Simulation summary

Compound & Case & Method & Remark & Thermochemical onset at 0 K [eV] \\
\hline
gas-phase DI channel e⁻ + NiI(NH2) → 2e⁻ + Ni(NH2)⁺ + I & - & CCSD(T)//ωB97X-D3(BJ) & not checked against measurements & 10.57 \\
gas-phase dissociative electron attachment e⁻ + Ru(CO)4(NCMe) → Ru(CO)3(NCMe)⁻ + CO & NCMe: acetonitrile & r²SCAN-D4//ωB97X-D3(BJ) & not checked against measurements & 0.31 \\
gas-phase dissociative electron attachment e⁻ + ZrCl2(OiPr) → ZrCl2⁻ + OiPr & - & ωB97M-V//ωB97X-D3(BJ) & not checked against measurements & 3.78 \\
the gas-phase dissociative ionization e⁻ + GaMe2(hfac) → GaMe2 + hfac⁺ (rearranged) + 2 e⁻ & hfac: hexafluoroacetylacetonato & ωB97M-V//ωB97X-D3(BJ) & not checked against measurements & 14.87 \\
gas-phase ion-pair formation e⁻ + [InH3]2 → InH3⁺ (as loosely held pieces) + InH3⁻ + e⁻ & - & B2GP-PLYP-D3(BJ)//ωB97X-D3(BJ) & not checked against measurements & 10.02 \\
dissociation of an isolated CO(OH)2 molecule into C(OH)2 and O⁻ upon capture of a free electron & parent molecule: carbonic acid & r²SCAN-D4//ωB97X-D3(BJ) & not checked against measurements & 5.41 \\
gas-phase I⁺ formation via e⁻ + VI → V + I⁺ + 2e⁻ & - & B2GP-PLYP-D3(BJ)//ωB97X-D3(BJ) & not checked against measurements; includes a large, rough spin-orbit shift; a ground state's spin is unsure & 13.18 \\
the gas-phase dissociative ionization e⁻ + CrO2Cl → CrO2 + Cl⁺ + 2 e⁻ & - & ωB97M-V//ωB97X-D3(BJ) & not checked against measurements; the double hybrid and the other functionals disagree & 16.46 \\
gas-phase DEA channel Pb(OH)2 + e⁻ → Pb(OH)⁻ + OH & - & PBE0-D3(BJ)//ωB97X-D3(BJ) & not checked against measurements & 2.48 \\
gas-phase dissociative ionization e⁻ + Si(OMe)3(O2CH) → Si(OMe)2(O2CH)⁺ + OCH3 + 2 e⁻ & - & PBE0-D3(BJ)//ωB97X-D3(BJ) & not checked against measurements & 10.78 \\
gas-phase electron-impact dissociative ionization e + ZnCl(NiPr2) → ZnCl⁺ + NiPr2 + 2e & - & B2GP-PLYP-D3(BJ)//ωB97X-D3(BJ) & not checked against measurements & 11.99 \\
reaction SnCl(NH2)(g) + e⁻ → Sn(NH2)⁻(g) + Cl(g) & - & CCSD(T)//ωB97X-D3(BJ) & not checked against measurements & 3.48 \\
gas-phase dissociative electron attachment e⁻ + AlMeI2 → AlMeI + I⁻ & - & ωB97M-V//ωB97X-D3(BJ) & not checked against measurements & 0.61 \\
gas-phase reaction e + BHF → BF + H⁺ + 2e & - & CCSD(T)//ωB97X-D3(BJ) & not checked against measurements & 15.55 \\
gas-phase dissociative ionization e⁻ + IrMe2 → IrMe + CH3⁺ + 2 e⁻ & - & r²SCAN-D4//ωB97X-D3(BJ) & not checked against measurements & 12.76 \\
gas-phase reaction e + BHF → BH + F⁺ + 2e & - & B2GP-PLYP-D3(BJ)//ωB97X-D3(BJ) & not checked against measurements & 23.80 \\